According to r²SCAN, Zr2PdPtCu2Al2 [P-4m2, tetragonal] has a real permittivity ε′ at 633 nm of 0.36 and an ε2 at 633 nm of 14.
According to r²SCAN, Au6In [R-3, rhombohedral] has a real permittivity ε′ at 633 nm of -13 and an ε2 at 633 nm of 5.7.
According to r²SCAN, Mg12In3Sn [P4/mmm, tetragonal] has a real permittivity ε′ at 633 nm of -26 and an ε2 at 633 nm of 22.
At the r²SCAN level, Au6GaBi [P4/mmm, tetragonal] shows a real permittivity ε′ at 633 nm of -18 and an ε2 at 633 nm of 22.
At the r²SCAN level, YRhZn [Cmcm, orthorhombic] shows a real permittivity ε′ at 633 nm of 0.78 and an ε2 at 633 nm of 15.
At the r²SCAN level, HfNi2Zn [P63/mmc, hexagonal] shows a real permittivity ε′ at 633 nm of -4.7 and an ε2 at 633 nm of 16.
At the r2SCAN+U level, BaYMn2O5 [P4/nmm, tetragonal] shows a real permittivity ε′ at 633 nm of 3.7 and an ε2 at 633 nm of 0.57.
According to r²SCAN, YRuGa2 [Pnma] has a real permittivity ε′ at 633 nm of 7.7 and an ε2 at 633 nm of 21.